reaction ZrI2* → ZrI* + I* on Si-terminated ZrSi2(021) (axes c < a < b) by harmonic transition-state theory on r2SCAN+rVV10//rev-vdW-DF2 (remark: the same calculation in rev-vdW-DF2 missed its lab check on barriers) => log10 of the rate constant of the forward reaction in s⁻¹ at 200 °C 5.4, log10 of the rate constant of the forward reaction in s⁻¹ at 300 °C 6.6, log10 of the rate constant of the forward reaction in s⁻¹ at 400 °C 7.5, lg(k<sub>rev</sub>/s⁻¹) at 300 °C, site-normalised, unit coverages 6.6
amorphous In-Ga-Zn oxide (In:Ga:Zn = 4:2:3), O atom (bonded to 3 In; 3.18 Å from the defect) at an O vacancy (charge 0; the missing O was bonded to 3 In and 1 Zn; nearest metals Zn at 1.8 Å, In at 2.1 Å, In at 2.6 Å, In at 2.7 Å and Ga at 3.1 Å) by LAK on r2SCAN geometries (remark: such values missed their lab check; a learned potential made the glass) => ¹⁷O quadrupole coupling C_Q (eQV_zz/h) 4.83 MHz